According to DFT-PBE, monoclinic NbTiSi4 (C2/m) ((001) biaxial strain, ε = +0.75%) has a mean density of states in a window of roughly ±0.4 eV centred on E_F of 0.414 states/eV per atom.